Relaxed structures from a DFT study of P on In's site next to Sn on In's site in InP (F-43m)

They can include metastable forms, forms that only their symmetry keeps from distorting, and reference structures, such as a clean host or a free molecule. Many lattices were held, and may come from another functional. Learned potentials proposed many of the starting structures, and made any amorphous part.

A supercell with the defect (106 In, 109 P and 1 Sn atoms, charge +1), relaxed in r2SCAN:
216
Lattice="0 0 17.7201 0 17.7203 0 -17.7203 0 0" pbc="T T T"
In 0.001 0 0.003
In -8.838 2.934 0.021
In -2.944 2.943 0.009
In -14.734 2.983 0.005
In -17.715 5.904 0
In -5.877 5.88 0.019
In -2.938 8.843 0.02
In -14.765 8.887 0.005
In -0.002 11.82 0.002
In -2.986 14.739 0.005
In -14.766 14.77 0.001
In -5.904 17.712 0.002
P -8.082 8.092 0.778
P -13.225 4.505 1.446
P -10.148 7.481 1.393
P -7.471 10.157 1.389
P -13.271 10.366 1.443
P -10.364 13.254 1.419
P -16.223 1.49 1.468
P -10.338 1.469 1.477
P -4.423 1.463 1.479
P -7.368 4.41 1.492
P -1.462 4.423 1.478
P -16.229 7.385 1.463
P -4.408 7.37 1.494
P -1.469 10.337 1.479
P -4.488 13.229 1.46
P -16.239 13.29 1.473
P -13.285 16.239 1.474
P -7.388 16.236 1.472
P -1.488 16.227 1.468
In -14.759 -0.001 2.949
In -11.806 2.965 2.939
In -14.748 5.918 2.944
In -11.763 8.922 2.901
In -14.758 11.817 2.944
In -8.92 11.765 2.894
In -2.956 11.81 2.947
In -11.808 14.742 2.931
In -5.917 14.751 2.943
In 0.001 14.764 2.95
In -5.893 2.932 2.968
In -17.706 2.95 2.956
In -8.841 5.88 2.983
In -2.931 5.893 2.968
In -5.876 8.847 2.983
In -17.708 8.86 2.951
In -8.859 17.712 2.956
In -2.951 17.707 2.957
P -13.283 1.486 4.417
P -7.382 1.463 4.437
P -1.473 1.474 4.426
P -16.222 4.438 4.421
P -10.338 4.418 4.443
P -4.423 4.424 4.437
P -13.228 7.4 4.373
P -1.461 7.383 4.434
P -16.23 10.337 4.421
P -4.414 10.341 4.446
P -7.4 13.229 4.372
P -13.287 13.289 4.426
P -1.48 13.288 4.422
P -16.243 16.246 4.421
P -10.339 16.225 4.415
P -4.437 16.225 4.423
P -7.366 7.37 4.452
P -10.325 10.329 4.453
In 0.002 -0.002 5.903
In -8.851 2.943 5.916
In -2.949 2.947 5.912
In -14.761 2.951 5.905
In -17.708 5.903 5.907
In -11.808 5.913 5.903
In -5.893 5.893 5.929
In -8.84 8.843 5.922
In -14.738 8.855 5.874
In -2.942 8.851 5.918
In -17.717 11.811 5.897
In -11.816 11.82 5.911
In -5.913 11.81 5.904
In -8.856 14.739 5.875
In -14.767 14.771 5.899
In -2.953 14.763 5.907
In -11.808 17.717 5.893
In -5.904 17.707 5.909
P -16.244 1.48 7.379
P -10.339 1.476 7.387
P -4.434 1.474 7.387
P -13.284 4.436 7.378
P -7.382 4.423 7.397
P -1.475 4.434 7.386
P -16.227 7.392 7.37
P -10.335 7.381 7.388
P -4.426 7.383 7.399
P -13.29 10.335 7.376
P -7.381 10.337 7.391
P -1.472 10.34 7.388
P -16.247 13.294 7.373
P -10.334 13.291 7.38
P -4.438 13.288 7.38
P -13.29 16.247 7.374
P -7.392 16.227 7.372
P -1.48 16.245 7.38
In -14.772 11.816 8.846
In -14.765 0.004 8.853
In -8.857 0 8.861
In -2.958 -0.002 8.862
In -11.81 2.965 8.866
In -5.904 2.95 8.874
In -0.001 2.955 8.859
In -14.768 5.903 8.851
In -8.86 5.904 8.865
In -2.953 5.903 8.872
In -11.811 8.866 8.85
In -5.909 8.86 8.872
In 0.002 8.856 8.862
In -8.858 11.82 8.858
In -2.963 11.811 8.863
In -11.814 14.771 8.853
In -5.91 14.764 8.861
In -0.005 14.766 8.855
P -13.291 1.486 10.332
P -1.481 1.48 10.337
P -16.246 4.437 10.334
P -13.291 7.389 10.325
P -16.242 10.343 10.339
P -10.341 10.34 10.333
P -4.439 10.337 10.35
P -13.302 13.293 10.33
P -7.387 13.29 10.341
P -1.487 13.294 10.333
P -10.338 16.245 10.336
P -4.439 16.246 10.337
P -16.251 16.252 10.33
P -7.392 1.49 10.357
P -10.337 4.447 10.36
P -4.439 4.437 10.358
P -7.397 7.385 10.351
P -1.49 7.392 10.353
In -11.813 0.01 11.807
In -5.91 -0.001 11.821
In -0.007 0.004 11.816
In -14.773 2.955 11.807
In -8.855 2.983 11.846
In -2.955 2.951 11.819
In -11.839 5.916 11.814
In -5.916 5.918 11.832
In -0.009 5.903 11.812
In -14.782 8.84 11.799
In -8.855 8.887 11.815
In -2.985 8.855 11.843
In -11.803 11.836 11.797
In -5.916 11.817 11.822
In -0.014 11.816 11.809
In -14.774 14.781 11.807
In -8.859 14.77 11.814
In -2.962 14.771 11.813
P -16.248 1.486 13.289
P -10.331 1.479 13.292
P -4.443 1.486 13.297
P -13.289 4.428 13.291
P -1.482 4.436 13.296
P -16.255 7.389 13.289
P -10.389 7.444 13.323
P -13.292 10.336 13.288
P -1.484 10.335 13.29
P -7.417 10.366 13.309
P -16.25 13.293 13.279
P -10.351 13.302 13.287
P -4.434 13.289 13.293
P -7.386 16.238 13.295
P -1.486 16.247 13.29
P -13.298 16.261 13.282
P -7.414 4.505 13.355
P -4.487 7.4 13.352
In -14.767 5.916 14.741
In -14.773 0.01 14.767
In -11.818 2.942 14.762
In -17.714 2.965 14.771
In -5.921 2.964 14.774
In -2.957 5.913 14.772
In -8.916 5.976 14.847
In -5.959 8.922 14.817
In -0.009 8.866 14.769
Sn -11.783 8.975 14.797
In -14.784 11.836 14.777
In -8.985 11.756 14.798
In -2.949 11.82 14.764
In -5.929 14.742 14.772
In -11.826 14.783 14.755
In -0.007 14.771 14.766
In -8.864 17.713 14.769
In -2.967 17.717 14.772
P -13.288 1.479 16.248
P -7.382 1.469 16.242
P -1.473 1.476 16.241
P -16.221 4.447 16.244
P -4.417 4.418 16.242
P -13.257 7.444 16.191
P -1.472 7.381 16.245
P -16.247 10.341 16.24
P -13.294 13.302 16.229
P -7.441 13.254 16.216
P -1.48 13.291 16.247
P -16.244 16.245 16.242
P -10.338 16.238 16.242
P -4.445 16.225 16.241
P -10.328 4.405 16.252
P -10.231 10.142 16.349
P -4.407 10.329 16.255
P -7.466 7.481 16.432
In -11.782 11.756 17.595
In -11.733 5.976 17.664
In -5.965 11.765 17.66
In -8.862 14.756 17.718
In -11.812 17.714 17.716
